DFT results

[r2SCAN+rVV10] ferroelectric orthorhombic (Pca2_1) HfO2(111) sandwiched between short-circuited V(111) electrodes, body-centred cubic V strained onto a film of 6 cation planes, atomically abrupt contacts, single-domain state, zero of polarisation at cubic fluorite (remark: not checked against measurements; an electrode reconstructed): out-of-plane polarization in the film's middle as a share of the bulk's = 104 %
[r2SCAN+rVV10//rev-vdW-DF2] CH3NC(CH2)NCH3 adsorbed on Al/Cu-terminated θ-CuAl2(101) (remark: the same calculation in rev-vdW-DF2 missed its lab check): formation energy (against CH4(g), NH3(g) and H2(g)) = 4.26 eV